DFT results

When hexagonal WC in P-6m2 (+4.5% shear strain between [0001] and [11-20]) is calculated with r2SCAN meta-GGA (remark: without LO-TO splitting), the top zone-centre optical mode is 657 cm⁻¹.
We ran r2SCAN meta-GGA on tetragonal TiGeO4 in P-421m (remark: without LO-TO splitting) and found that its top zone-centre optical mode is 826 cm⁻¹.
When spinel Ti2MgO4 (+2% biaxial strain in the (110) plane) is calculated with DFT (PBEsol) (remark: without LO-TO splitting), the top zone-centre optical mode is 628 cm⁻¹.
When hexagonal Ba2CuAu intermetallic in P63/mmc (+0.75% uniaxial strain along [1-100]) is calculated with r2SCAN meta-GGA (remark: without LO-TO splitting), the top zone-centre optical mode is 132 cm⁻¹.
We ran r2SCAN meta-GGA on hexagonal NiSn intermetallic in P63/mmc (remark: without LO-TO splitting) and found that its top zone-centre optical mode is 258 cm⁻¹.
We ran r2SCAN+D3(BJ) on monoclinic TiHf2S5Se in Cm (+4.5% uniaxial strain along [100], other dimensions held) (remark: without LO-TO splitting) and found that its top zone-centre optical mode is 341 cm⁻¹.
We ran PET-OMAD-S (machine-learned potential) on orthorhombic platinum germanide (PtGe2) in Pnnm (-2% biaxial strain in the (001) plane) (remark: without LO-TO splitting) and found that its top zone-centre optical mode is 241 cm⁻¹.
We ran Stillinger-Weber (force field) on trigonal ordered ZnSe0.125Te0.875 in P3m1 (remark: without LO-TO splitting) and found that its top zone-centre optical mode is 303 cm⁻¹.